DFT results

With rev-vdW-DF2, we obtain for the band of the O-H stretch of OH bonded to Hf and Zr (one mode per cell) at the reacting site after the step Zr-O-H* + HfCl4 → Zr-O-HfCl3* + HCl (earlier: ZrCl4 binds at O-H and loses Cl as HCl, then H2O replaces the grafted group's Cl with OH, releasing HCl (three times)) on α-cristobalite SiO2(101) with 4.9 single silanols per nm² (1.6 nm² cell) (remark: the product may have lower forms) a mean length of the stretching bonds of 0.973 Å.